Simulation summary

With HSE, we obtain for rhombohedral SrSn$_2$P$_2$ (R$\bar{3}$m) a calculated bandgap of 0.06 eV.
Calculations on Sr3Bi2Fe2O9 (Aem2) with r2SCAN+U yield a calculated minimum direct band gap of 1.40 eV.
With GGA-PBE, we obtain for orthorhombic CaC$_2$O$_4$F$_2$ (Fdd2) a mean atomic volume of 14.9 A^3/atom.
With r²SCAN, we obtain for NaTl-type NaIn a shear elastic modulus of 17 GPa and an elastic modulus of 43 GPa.
With GGA-PBE, we obtain for cubic K$_2$YIO$_6$ (Fm$\bar{3}$m) a crystal density of 4.51 g/cm3 and a crystal binding energy relative to isolated atoms of 4.27 eV per atom.
With GGA-PBE, we obtain for BaAg2Cd2 (I4/mmm) a crystal density of 6.91 g/cm3, a formation energy ΔE$_{cp}$ relative to the most competing phases of -3 meV per atom, a crystal binding energy relative to isolated atoms of 1.93 eV per atom and an electronic density of states at the Fermi level N(E$_F$) of 0.45 per eV per atom.
Calculations on triclinic AgZnSi$_3$P$_5$ (P1) with HSEsol yield a calculated minimum direct band gap of 1.89 eV, a crystal density of 3.64 g/cm3 and a formation energy ΔE$_{cp}$ relative to the most competing phases of 11 meV per atom.
With r²SCAN, we obtain for cubic Sr$_2$VReO$_6$ (Fm$\bar{3}$m) a total magnetic moment per atom of 0.00 μ_B/atom.
Calculations on tetragonal MgTa$_3$Ru$_2$Pt$_2$ (P4/nmm) with GGA-PBE yield a mean atomic volume of 16.3 A^3/atom.
Calculations on Ac2NiMnO6 (R-3) with PBE+U yield a formation energy of -2.70 eV per atom.
With r²SCAN, we obtain for cubic Ba$_2$YAsO$_6$ (Fm$\bar{3}$m) a high-frequency dielectric constant ε$_∞$ (r2SCAN) of 4.14.
With HSE, we obtain for triclinic NbI$_2$Br$_2$ (P$\bar{1}$) a calculated minimum direct band gap of 1.47 eV.